Calculated properties

## Pbcn W2C(010) on R-3 MgPdF6(01-12)
r2SCAN+rVV10 with HSE06 band edges results
remark: this method failed a lab check: a barrier's change between two metals on one substrate
electron barrier: 1.08 eV
hole barrier: 3.16 eV

## cubic CsPbBr₃(110) covered by tetragonal Rb₂HgO₂(001), coincidence cell 2
r2SCAN+rVV10 with HSE06 band edges results
valence offset (film less substrate): 1.29 eV
conduction offset (film less substrate): 3.66 eV

## cubic MgAl₂O₄(110) covered by cubic ZnAl₂O₄(110)
r2SCAN+rVV10 with HSE06 band edges results
valence offset (film less substrate): 0.510 eV
conduction offset (film less substrate): -0.721 eV

## orthorhombic Ca₂(CO₃)F₂ [Pbcn]
r2SCAN+rVV10 results
bulk modulus: 86 GPa

## monoclinic LaTaO₄(100) covered by orthorhombic Sb₂Se₃(100)
r2SCAN+rVV10 with HSE06 band edges results
valence offset (film less substrate): 2.21 eV
conduction offset (film less substrate): -1.45 eV

## cubic Al(110)/cubic La₂Zr₂O₇(110) junction
r2SCAN+rVV10 results
shortest distance across: 1.81 Å
interface dipole: 1.78 eV

## P63/mmc Mg(0001) on I4/mmm Pt2Si(112), fit 4
r2SCAN+rVV10 results
work of separation: 2.79 J/m²
shortest distance across: 2.63 Å
contact potential: -1.49 eV

## tetragonal SrGa₄(112)/rhombohedral CaCN₂(011̄2) junction
r2SCAN+rVV10 results
shortest distance across: 2.17 Å
interface dipole: 1.22 eV